[DFT (r2SCAN)] amorphous phase of In-Ga-Zn-O with 1:3:6 cation stoichiometry, O atom (bonded to 2 Ga and 2 Zn; 2.83 Å from the defect) at interstitial H (charge -1; as H on metal; nearest metals Zn at 1.7 Å, Ga at 1.9 Å, Zn at 2.1 Å, Ga at 2.4 Å and Zn at 2.9 Å) (remark: not checked against measurements; a learned potential made the glass; usually not the lowest form at this charge; without the cell's charged background, about 0.2 eV higher per unit of positive charge; with the core hole its sign may differ): initial-state O 1s binding-energy shift (relative to its element's mean in the defect-free film) = 0.69 eV, initial-state O 1s binding-energy shift (relative to the same atom without the defect) = -0.09 eV
[hybrid DFT (HSE06)] monoclinic O2Zr (space group P21/c, #14), complex formed by a La-on-Zr substitution and an Y-on-Zr substitution, ground-state configuration in each charge state (remark: the pair may not be bound; not checked against measurements): relaxation volume (charge -2, Fermi level at the valence band top) = 20.7 Å³, relaxation volume (charge -2, Fermi level at the conduction band bottom) = 21.8 Å³, slope of the formation energy with tensile biaxial strain in the (001) plane (charge -2, Fermi level at the valence band top) = -418 meV/%, slope of the formation energy with tensile strain under uniaxial stress along [100] (charge -2, Fermi level at the valence band top) = -177 meV/%